## magnesium monoxide in Fm-3m, vanadium-for-magnesium substitution, charge state +1, S = 1, approximate D4h symmetry
HSE06 hybrid DFT results
net spin on all the Mg atoms: 0.01 electrons
net spin on all the O atoms: 0.14 electrons
net spin on all the V atoms: 1.85 electrons

## baddeleyite (zirconium(IV) oxide), magnesium-vacancy pair (Mg_Zr–V_O), defect charge -1, S = 1/2, O position (3 × Zr, d_avg = 2.09 Å), ~C1 point symmetry
HSE06 hybrid DFT results
net spin on all the Mg atoms: 0.05 electrons
net spin on all the O atoms: 0.29 electrons
net spin on all the Zr atoms: 0.65 electrons